Simulation summary

[DFT (r2SCAN)] NbMnPd₁₄ (space group #123): calculated energy gap = 0.00 eV
[hybrid DFT (HSE06)] BiAu₃O₆ (space group #12): calculated energy gap = 1.37 eV
[hybrid DFT (HSE06)] C₁₄H₁₂O₅ (space group #2): calculated energy gap = 3.56 eV
[hybrid DFT (HSE06)] Ni₂InTe₃ (space group #164): calculated energy gap = 0.00 eV
[hybrid DFT (HSE06)] GaW₄S₈ (space group #216): calculated energy gap = 0.46 eV
[hybrid DFT (HSE06)] ZnTa₂O₆ (zinc tantalate) (space group #150): calculated energy gap = 4.80 eV; vs experiment: ZnTa2O6 (Pbcn): band gap 4.36 eV
[DFT (r2SCAN)] Sr₂La₁₄Cu₅Zn₃O₃₂ (space group #6): calculated energy gap = 0.00 eV
[hybrid DFT (HSE06)] Pd₂TiTe₃ (space group #11): calculated energy gap = 0.00 eV